Zr4MoIn3 (P4/mmm), neutral In vacancy (13-fold site), 32-atom cell, from the pure elements
functional: DFT (r2SCAN)
E_f: 1.71 eV

Cd4 S4 Se1 Sn1 (Cm, No. 8), neutral V_S defect (site 1 of 4), 30-atom cell, chemical potentials of the pure elements
functional: DFT (r2SCAN)
E_f: 2.96 eV

Ge1 Si1 (Imm2, No. 44), neutral V_Ge defect (next to 2 Ge and 2 Si), Ge-rich limit, 32-atom supercell
functional: SCAN
remark: doubtful: it includes the strain energy of another functional's geometry
E_f: 3.21 eV

Sc-Ru-Fe compound Sc6Ru5Fe (Immm, No. 71), neutral Sc_Ru defect (site 2 of 3), 24-atom cell, chemical potentials of the pure elements
functional: DFT-LDA
remark: doubtful: it includes the strain energy of another functional's geometry
E_f: 0.64 eV

Ti-Pt-In compound Ti6PtIn (Pm-3, No. 200), neutral O_i defect, 32-atom cell, chemical potentials of the pure elements
functional: hybrid DFT (HSE06)
remark: doubtful: it includes the strain energy of another functional's geometry
E_f: -4.10 eV

Cd1 S2 Te2 Zn3 (Pm, No. 6), neutral Zn_S defect (next to 1 Cd and 3 Zn), 32-atom cell, chemical potentials of the pure elements
functional: DFT (r2SCAN)
E_f: 4.06 eV

CaTlSbCl6 (P312), neutral Kr interstitial, 27-atom cell, from the pure elements
functional: DFT (PBEsol)
E_f: 0.78 eV

Sr8PtBi5 (I-4), neutral N interstitial, 28-atom cell, from the pure elements
functional: DFT (r2SCAN)
E_f: 0.05 eV

In4Ga3P7 (indium gallium phosphide) (Cm, No. 8), neutral V_Ga defect (site 2 of 3), 42-atom cell, chemical potentials of the pure elements
functional: DFT (PBEsol)
E_f: 4.17 eV

Ca-Mg-Au compound CaMgAu2 (P4/mmm, No. 123), neutral Mg_Ca defect, 32-atom cell, chemical potentials of the pure elements
functional: r2SCAN+SOC
E_f: 0.66 eV

RhPtSi (rhodium platinum silicide) (F-43m, No. 216), neutral Pt_Rh defect, 48-atom cell, chemical potentials of the pure elements
functional: hybrid DFT (HSE06)
remark: doubtful: it includes the strain energy of another functional's geometry
E_f: 0.02 eV

Si2C (I-4m2), neutral Si vacancy (next to 2 C), 54-atom cell, Si-rich
functional: DFT-LDA
remark: doubtful: it includes the strain energy of another functional's geometry
E_f: 0.45 eV

S2 Se2 Sn1 Zr1 (Cc, No. 9), neutral V_S defect (3-fold site), 24-atom cell, chemical potentials of the pure elements
functional: DFT-LDA
remark: doubtful: it includes the strain energy of another functional's geometry
E_f: 1.42 eV

Ca2Rh3AlSi4 (calcium rhodium aluminum silicide) (P-4m2, No. 115), neutral V_Rh defect (5-fold site), 30-atom cell, chemical potentials of the pure elements
functional: DFT (PBEsol)
E_f: 2.20 eV

SrYAl4 (F-43m), neutral Sr interstitial, 24-atom cell, from the pure elements
functional: MS1
remark: doubtful: it includes the strain energy of another functional's geometry
E_f: 5.73 eV

HfTiSb (hafnium titanium antimonide) (P4/nmm, No. 129), neutral V_Hf defect, 24-atom cell, chemical potentials of the pure elements
functional: MACE-MPA-0 (machine-learned potential)
E_f: 1.39 eV